DFT results

Compound & Method & Result \\
\hline
Ti₃SiC₂(0001) [P6₃/mmc] on 6H SiC(0001)B & r2SCAN+rVV10 & shortest distance across 2.30 Å; interface dipole -0.160 eV \\
Ti₂AlN(0001) [P6₃/mmc] on CrSi₂(10-10) [P6₂22] & r2SCAN+rVV10 & shortest distance across 2.31 Å \\
P63/mmc Ru(0001) on P63/mmc MoTe2(0001) & r2SCAN+rVV10 & shortest distance across 2.62 Å; interface dipole 0.772 eV \\
Fm-3m HfN(100) on I4/mmm Sr3Ti2O7(001) & r2SCAN+rVV10 & shortest distance across 1.97 Å; interface dipole 1.41 eV \\
P6/mmm BaAg5(11-21) on P21/m HfSe3(10-1) & r2SCAN+rVV10 & shortest distance across 2.51 Å; interface dipole -2.05 eV \\
Fm-3m NdTe(100) on P63/mmc WSe2(0001) & r2SCAN+rVV10 & shortest distance across 3.33 Å; interface dipole -0.958 eV \\
Pm-3n Mo3Ge(100) on Fd-3m C(100) & r2SCAN+rVV10 & shortest distance across 2.32 Å; interface dipole -0.777 eV \\
Ta₄AlC₃(0001) [P6₃/mmc] on BiGaO₃(001) [Pcca] & r2SCAN+rVV10 & shortest distance across 2.08 Å; interface dipole -0.126 eV \\
TaO₂(101) [P4₂/mnm] on ZnAl₂O₄(111) [Fd-3m], lattice match 2 & r2SCAN+rVV10 & shortest distance across 1.83 Å \\
W₂C(010) [Pbcn] on Li₃Sb(111) [Fm-3m] & r2SCAN+rVV10 & shortest distance across 2.01 Å \\
Ag₂F(10-10) [P-3m1] on CaMg₂As₂(10-11) [P-3m1] & r2SCAN+rVV10 & shortest distance across 1.86 Å; interface dipole 1.17 eV \\
V(111) [Im-3m] on InGaZnO₄(11-20) [R3m] & r2SCAN+rVV10 & shortest distance across 1.85 Å; interface dipole -0.188 eV \\
LaRh₂(110) [Fd-3m] on CdTe(110) [F-43m] & r2SCAN+rVV10 & shortest distance across 2.62 Å; interface dipole -0.442 eV \\
Pnma PtGe(011) on P63mc BeO(10-10) & r2SCAN+rVV10 & shortest distance across 2.03 Å; interface dipole 0.762 eV \\
Pb₂OClF(010) [Cmme] on Si(100) [Fd-3m] & r2SCAN+rVV10 & shortest distance across 2.19 Å; interface dipole -0.208 eV \\
WC(10-10) [P-6m2] on La₂O₂Te(101) [I4/mmm], lattice match 2 & r2SCAN+rVV10 & shortest distance across 2.77 Å; interface dipole 2.57 eV \\
B₁₃C₂(0001) [R-3m] on BaTiO₃(100) [Amm2] & r2SCAN+rVV10 & shortest distance across 1.37 Å; interface dipole 1.22 eV \\
Co₂MnSi(110) [Fm-3m] on Bi₂SiO₅(110) [Cmc2₁] & r2SCAN+rVV10 & shortest distance across 1.91 Å; interface dipole 1.34 eV \\
BaTe(100) [Fm-3m] on SiO₂(001) [P4₁2₁2] & r2SCAN+rVV10 & shortest distance across 2.49 Å \\
Sb(0001) [R-3m] on Si₃Ge(110) [P-4m2] [diamond structure (100)] & r2SCAN+rVV10 & shortest distance across 2.40 Å; interface dipole 0.270 eV \\
Zr(0001) [P6₃/mmc] on In₂Ge₂O₇(110) [C2/m] & r2SCAN+rVV10 & shortest distance across 2.08 Å; interface dipole -0.337 eV \\
LaP(100) [Fm-3m] on ZnGa₂O₄(100) [Fd-3m] & r2SCAN+rVV10 & shortest distance across 2.31 Å; interface dipole -1.27 eV \\
Mo(110) [Im-3m] on LaGaO₃(001) [Pnma] & r2SCAN+rVV10 & shortest distance across 2.05 Å; interface dipole 0.874 eV \\
TaO₂(101) [P4₂/mnm] on CaP(10-10) [P-62m], lattice match 2 & r2SCAN+rVV10 & shortest distance across 2.26 Å; interface dipole 0.735 eV \\